| compound | symmetry | system | theory | remark | result |
|---|---|---|---|---|---|
| H_i in a-In-Ga-Zn-O (In:Ga:Zn = 4:2:3) | - | average over samples, Fermi energy at the conduction band bottom, with respect to ½H$_{2}$ | r²SCAN | a learned potential made the glass; the activation energy is too high, to judge by measurements | formation energy of the most stable site plus percolation barrier for migration, charge +1 -0.02 eV |
| ZnInGaO$_{4}$ | R3m, #160 | La replacing Zn | r²SCAN | - | net atomic charge of La from Bader analysis, defect charge state +1 2.09 e |
| Ge(100)-2×1 with the dangling bond of every dimer atom saturated by one H | - | etch step (*Ge)2(*GeH)GeH + HBr(g) → (*Ge)2(*GeH)GeBr + H2(g) (HBr replacing H), in-plane cell area of 1.28 nm² | HSE06-D3(BJ)//r²SCAN+rVV10 | its k-points omit Γ, so the gap may be too wide | calculated HOMO–LUMO gap of the thin slab before the step, including surface states 1.74 eV; vacuum-aligned HOMO level of the starting slab -5.11 eV; lowest unoccupied orbital energy of the initial slab on the absolute vacuum scale -3.36 eV; calculated E$_{gap}$ (thin slab, incl. surface states, TS) 1.68 eV; calculated thin-slab band gap including surface states after the reaction step and removal of any gaseous product 1.75 eV; highest occupied eigenvalue of the reacted slab, referenced to the vacuum level, with no gas-phase products present -5.41 eV |
| TaC | Fm$\bar{3}$m, #225 | random distribution of Si on the Ta sublattice, 12% of Ta sites, equivalent to 5.8 per 100 total lattice sites | GGA-PBEsol | - | typical d$_{NN}$(Si–Si) 2.99 Å; typical nearest-neighbor distance from Si to Ta 3.09 Å; typical nearest-neighbor distance from Si to C 2.04 Å; typical d$_{NN}$(Ta–Ta) 3.09 Å; typical nearest-neighbor distance from Ta to C 2.19 Å; typical d$_{NN}$(C–C) 3.00 Å |
| ZrP | Fm-3m | r2SCAN structure | r²SCAN+SOC + Boltzmann transport with a constant mean free path | the same calculation in r2SCAN missed its lab check | weak-field ordinary Hall coefficient at 295 K -1.85 ×10⁻¹⁰ m³/C |
| Ni$_{2}$Al$_{3}$ | P$\bar{3}$m1, #164 | 0.2 at.% Al-rich | r²SCAN + transition-state theory with r²SCAN vibrations | this method missed its lab check on diffusion in compounds; leaves out a mechanism that could be faster; a lower path may exist | E$_{a}$ of the formula-unit net-transport diffusivity (not tracer) at 300 °C, ∥ c 3.07 eV; common logarithm of the c-axis net-transport diffusivity (not the tracer value) of whole formula units in cm²/s at 100 °C -46.0; common logarithm of the c-axis net-transport diffusivity (not the tracer value) of whole formula units in cm²/s at 300 °C -31.2; common logarithm of the c-axis net-transport diffusivity (not the tracer value) of whole formula units in cm²/s at 400 °C -27.2; D$_{0}$ for net transport of whole formula units (not tracer), ∥ c 7e-05 cm²/s; ΔV* of the net-transport diffusivity of whole formula units (not tracer), along c 0.85 atomic volumes |
| Ruddlesden-Popper phase Sr$_{4}$Ti$_{3}$O$_{10}$ | - | (001) film at -2% biaxial strain, space group Cmce, the ideal Ruddlesden-Popper cell's axes a ≤ b | PBEsol on r²SCAN+rVV10 geometries | this method missed its lab check | clamped-ion permittivity ε$_{∞}$,a 5.80; optical dielectric constant along the b axis 5.80; electronic (ion-clamped) permittivity along c 5.45 |
| gas-phase reaction Al(N(CH3)2)(CH3)2 → AlH(CH3)2 + CH3NCH2 | - | - | transition-state theory on ωB97M(2)//PBE0-D3(BJ) with Lindemann falloff | the same calculation in ωB97M-V missed its lab check on main-group rates; the saddle lies below the separated products | base-10 logarithm of the reaction rate constant in s⁻¹ at 300 °C in N$_{2}$ at 100 Pa -2.2 |
| β-phase ZrF$_{4}$($\bar{1}$11) | - | reaction Zr(PMe3)* + PMe3(g) → Zr(PMe3)2* at a top Zr atom (originally bonded to 6 F), cell area 1.80 nm² | RPBE//r²SCAN+rVV10 | not checked against measurements; a state may be metastable | reaction energy of the ligand uptake step 0.77 eV |
| gas-phase reaction AlMe2(tBu) → AlHMe2 + Me2C=CH2 | - | - | transition-state theory on CCSD(T)//PBE0-D3(BJ) | not checked against measurements | log10 of the first-order rate coefficient at the high-pressure limit, in s⁻¹, at 200 °C -2.7; log10 of the first-order rate coefficient at the high-pressure limit, in s⁻¹, at 300 °C -0.1; log10 of the first-order rate coefficient at the high-pressure limit, in s⁻¹, at 400 °C 1.8 |
| rutile TiO2 | - | (110) film clamped to the lattice of IrO2, space group Cmm2, the ideal rutile cell's axes a ≤ b | DFT-LDA | not checked against measurements; undoped rutile TiO2 comes out much too soft | average Ti polar off-centering along a 0.000 Å; average polar displacement of Ti along b 0.000 Å; average Ti polar off-centering along c 0.206 Å |
| Al substituting for W at the coincidence interface of tetragonal WSi2(110) with Ti-terminated TiN(111) | - | one solute atom per 0.71 nm², matched at 4:9 surface cells, rotated by 0.2°, TiN strained by 1.2% and 0.4% | GGA-PBEsol | the same calculation in r2SCAN missed its lab check; an idealized interface, with no sites tried inside the TiN; the conductor would break within itself first | Rice-Wang change in work of separation per solute atom, solute on the WSi$_{2}$ fracture surface (negative if embrittling) -1.14 eV |
| OH-terminated amorphous Al$_{2}$O$_{3}$ (7.2 OH nm⁻²) | - | reaction [CHO2]* + MoO2Cl2 → Cl* + [CHO2]MoO2Cl* at a full inhibitor layer of HCOOH (bound by HCOOH + OH* → CHO2* + H2O; 4.5 per nm²), less one molecule per cell,, 10 Pa gas pressure, 1.11 nm² cell | transition-state theory on r²SCAN+rVV10 | not checked against measurements; one patch of a glass that a learned potential made; other bonds change too; the slab has a lower form; with estimated vibrations | log10 A (s⁻¹), reaction from the adsorbed state, 400 °C 13.2; log10(k/s⁻¹) from the adsorbed state at 400 °C 5.9 |
| dissociative electron ionisation of an isolated TiCl$_{4}$ molecule into TiCl$_{3}$⁺, atomic chlorine and 2 outgoing electrons | - | - | ωB97M-V//ωB97X-D3(BJ) | not checked against measurements | thermochemical onset at 0 K 12.79 eV |
| an isolated pair of neutral O and K atoms | - | lowest electronic state found, classical scattering by the repulsive part of the potential, by centre-of-mass energy | scalar-relativistic Hartree-Fock | not checked against measurements | momentum transfer cross-section σ$_{mt}$ at a collision energy of 100 eV 2.11 Å²; momentum transfer cross-section σ$_{mt}$ at a collision energy of 300 eV 1.23 Å²; momentum transfer cross-section σ$_{mt}$ at a collision energy of 1000 eV 0.549 Å²; momentum transfer cross-section σ$_{mt}$ at a collision energy of 3000 eV 0.217 Å² |
| a 3-layer stack of InSe in AbbA CaaC AbbA stacking | - | sites lettered from the bottom, anions in capitals, doped by two symmetric gates, carriers at 300 K, atoms held fixed, steps are vacuum above minus below, each extrapolated to the plane midway between the outermost atoms | r²SCAN+rVV10 | this method missed its lab check | potential step ΔV at 3×10¹³ cm⁻² hole doping 0.0 mV; potential step ΔV at 1×10¹³ cm⁻² hole doping 0.0 mV; potential step ΔV at 0.3×10¹³ cm⁻² hole doping 0.0 mV; built-in potential step without free carriers 0.0 mV; electrostatic potential jump at a sheet electron density of 0.3×10¹³ cm⁻² 0.0 mV; electrostatic potential jump at a sheet electron density of 1×10¹³ cm⁻² 0.0 mV |
| CHCHCHCHC adsorbed on the N/Ti termination of TiN(100) | - | - | rev-vdW-DF2 | - | nearest-neighbour C_ads–N_surf distance 1.40 Å; nearest-neighbour C_ads–Ti_surf distance 2.06 Å; maximum C-C bond length within the adsorbate 1.42 Å; longest C-H bond length in the adsorbate 1.10 Å |
| the gas-phase dissociation Hf(SMe)4⁻ → Hf(SMe)3⁻ + SMe | - | - | ωB97M-V//ωB97X-D3(BJ) | not checked against measurements; a ground state's spin is unsure | energy of dissociation at 0 K 4.26 eV |
| non-crystalline In$_{2}$O$_{3}$ | - | In atom (bonded to 6 O; 3.85 Å from the defect) at an O vacancy holding one H (charge +1; as H on metal; the missing O was bonded to 3 In; nearest metals In at 2.1 Å, In at 2.3 Å, In at 3.1 Å, In at 3.7 Å and In at 3.9 Å) | r²SCAN | such values missed their lab check, which had only other elements; a learned potential made the glass; includes a lasting rearrangement of the glass | quadrupole coupling constant C_Q of ¹¹⁵In 74 MHz; electric-field-gradient (EFG) asymmetry η 0.42 |
| near-interface regular oxygen atom, a-SiO$_{2}$ on a-InGaZnO$_{4}$, model no. 2 | - | 4.4 Å into the amorphous InGaZnO4 from interface 2, total charge +1, reaction: O-H → H on another O, sought towards the channel's middle | HISS | one path at one site in one model; not checked against measurements | activation barrier in the forward direction 0.95 eV; activation energy of the reverse reaction 0.06 eV; reaction energy (negative = exothermic) 0.89 eV |
| bare Mo(110) | - | ordered monolayer of the amine C8H19N (R-NH2 → RNH2*, R = octyl), 4.77 molecules per nm², 1 per cell | rev-vdW-DF2 | this kind of calculation missed its lab check; such tilts were far too large | chain tilt angle from the surface normal 31 degrees |
| Br-adsorbed Al(111) (θ = 4.8 Br/nm², initially adsorbate-free surface) | - | reaction 1/2 Br2(g) → Br(surface), cell area 0.83 nm² | RPBE//r²SCAN+rVV10 | r2SCAN+rVV10 missed its lab check; a rebuilt layer, which a real surface needn't reach | average ΔE of reaction over the coverage range from zero to the present coverage -1.45 eV; average ΔE of reaction over the coverage range from 3.6 per nm² to the present coverage -1.53 eV |
| Si–Cl bond scission via acid hydrolysis with H$_{3}$O⁺(aq) in the post-halogen-etch silicon model cluster Si(SiH$_{3}$)$_{3}$–Cl | - | 3 additional explicit water molecules, 1 M etchant, associative mechanism | DLPNO-CCSD(T)/CBS//B3LYP-D4 plus ωB97M-V/SMD solvation | this method missed its lab check; the change with temperature is unreliable; probably too high, as the hydronium must stay beside the bond | log10 of the Eyring rate constant per bond (s⁻¹) at 80 °C and 1 M etchant -2.6; log10 of the Eyring rate constant per bond (s⁻¹) at 160 °C and 1 M etchant -1.7 |
| dissociative electron attachment to gas-phase Te(OH) giving OH⁻ and Te | - | - | PBE0-D3(BJ)//ωB97X-D3(BJ) | not checked against measurements | thermochemical onset at 0 K 1.01 eV |
| amorphous phase of In-Ga-Zn-O with 1:1:4 cation stoichiometry | - | 11 O atoms (those within 4 Å of the defect) at an O vacancy (charge +2; the missing O was bonded to 2 In and 2 Zn; nearest metals Zn at 2.4 Å, In at 2.4 Å, In at 2.4 Å, Zn at 2.9 Å and Zn at 3.4 Å) | r²SCAN | not checked against measurements; a learned potential made the glass; without the cell's charged background, about 0.2 eV higher per unit of positive charge | average initial-state O 1s BE shift vs. the same atoms in the defect-free cell 0.29 eV |
| polar orthorhombic (Pca21) Hf$_{0.5}$Zr$_{0.5}$O$_{2}$ with Ti on 12.5% of the cation sites | - | (001)-oriented film at +2% biaxial strain, single Hf$_{14}$Zr$_{14}$Ti$_{4}$O$_{64}$ special quasirandom structure | DFT-LDA | not checked against measurements | average low-frequency dielectric constant at constant strain 29.8; static relative permittivity ε$_{r}$ along the film normal at constant strain 30.8; ε$_{∞}$ (mean) 5.59; clamped static relative permittivity along a (long axis) 24.1; constant-strain static dielectric constant, b-axis component 34.6; low-frequency dielectric constant along [001], the polar axis, at constant strain 30.8 |
| solution-phase equilibrium C$_{7}$H$_{5}$N$_{2}$⁻ + [Zn(H$_{2}$O)$_{6}$]²⁺ ⇌ [Zn(C$_{7}$H$_{6}$N$_{2}$)(OH)(H$_{2}$O)$_{2}$]⁺ + 3 H$_{2}$O (solvent: water) | - | ligand, in any protonation state: benzimidazole | PBE0-D3(BJ)/SMD//B3LYP-D4 with no outer waters | the same calculation in ωB97M-V/SMD missed its lab check; the method's mean absolute error on like measurements is 8.8 log units | base-10 logarithm of the binding constant K at 25 °C 13.4 |
| MoSi$_{2}$ | I4/mmm, #139 | Ag replacing Mo | GGA-PBEsol | not checked against measurements | relative formation energy of Ag (most stable site = 0) under extreme Mo-rich conditions, at which a native defect forms at no energy cost 4.93 eV; relative formation energy of Ag (most stable site = 0) under extreme Si-rich conditions, at which a native defect forms at no energy cost 0.00 eV; relative formation energy of Ag (most stable site = 0) at chemical potentials midway between the two limits 0.61 eV |
| gas-phase fragmentation of precursor ion Ni(CO)(PH$_{3}$)⁺ to product ion Ni(PH$_{3}$)⁺ and neutral CO | - | - | ωB97M-V//ωB97X-D3(BJ) | not checked against measurements; unsure, as CCSD(T) disagrees; the double hybrid and the other functionals disagree | energy of dissociation at 0 K 1.46 eV |
| bare ruthenium(0001) | - | reaction SiH3(NiPr2) → SiH3* + NiPr2* (SiH3(NiPr2) = (diisopropylamino)silane), supercell area of 1.01 nm² | r²SCAN+rVV10 | this method missed its lab check on barriers | apparent barrier (transition state vs. separated reactants) -2.92 eV |
| amorphous SiO$_{2}$ (4.1 OH/nm²) | - | etch step (*O)3Si(OH) + HF(g) → (*O)3SiF + H2O(g) (HF replacing OH), initial d(Si–O) = 1.59, 1.61, 1.64, 1.65 Å at one Si site, 1.45 nm² supercell | transition-state theory on HSE06-D3(BJ)//r²SCAN+rVV10 | r2SCAN+rVV10 missed its lab check on barriers; a lower path may exist; one patch of a glass that a learned potential made; one site of one small amorphous model; the surface is metastable, as it has a lower form | lg(r/s⁻¹) per free surface site at 250 °C, starting from the gas at a pressure of 1 Torr -5.8; lg(r/s⁻¹) per free surface site at 600 °C, starting from the gas at a pressure of 1 Torr -2.5; log10 k$_{ads}$→TS (s⁻¹) at 25 °C, adsorbed state as reactant -12.5; log10 k$_{ads}$→TS (s⁻¹) at 250 °C, adsorbed state as reactant -1.7; log10 k$_{ads}$→TS (s⁻¹) at 600 °C, adsorbed state as reactant 4.1 |
| diamond cubic Si | - | Tc interstitial defect, charge state 0, S = 1/2, approximately D$_{2d}$ symmetry | PBEsol on HSE06 geometries | not a gapped ground state in this method; sensitive to the k-mesh | total net spin on silicon atoms 0.73 electrons; total net spin on technetium atoms 0.27 electrons |